First-principles data

HSE run on Al2SbAs (space group No. 115), Bi on the As site, alloy with ordered site occupancies finished: distance from the Bi atom to its nearest neighbour, Al (charge 0) = 2.68 Å, displacement of the Bi atom from the lattice site (charge 0) = 0.00 Å